Calculated properties

[r2SCAN+rVV10] Y3ThC4Cl4 [Cm]: mean plasma frequency within the layers = 4.37 eV